r²SCAN predicts that intermetallic La2AgAu in P21/m, monoclinic has a D(EF) of 0.68 per eV per atom.
r²SCAN predicts that intermetallic Nb3V5 in Cmmm, orthorhombic has a D(EF) of 1.22 per eV per atom.
r²SCAN predicts that SrMgCuGa2 in Imm2 has a D(EF) of 0.46 per eV per atom.
r²SCAN gives Tb2AuAl6Si4 in R-3m a D(EF) of 0.22 per eV per atom.
r²SCAN predicts that La2PdAg in P21/m has a D(EF) of 0.90 per eV per atom.
r²SCAN gives La2Ir in Pnma a D(EF) of 0.72 per eV per atom.
r²SCAN predicts that the vanadium manganese silicide V12MnSi3 in Pmmm, orthorhombic has a D(EF) of 0.86 per eV per atom.
r²SCAN gives TiPtAl in P63/mmc a D(EF) of 0.36 per eV per atom.
r²SCAN predicts that Ti2Fe2Zn in Immm has a D(EF) of 0.81 per eV per atom.
r²SCAN+rVV10 gives the lanthanum palladium platinum iodide La4PdPtI2 in P2/m, monoclinic a D(EF) of 0.88 per eV per atom.
r²SCAN gives FeRh5Ir6 in Immm a D(EF) of 1.03 per eV per atom.
r²SCAN predicts that intermetallic Fe6NiIr in Cmmm, orthorhombic has a D(EF) of 0.51 per eV per atom.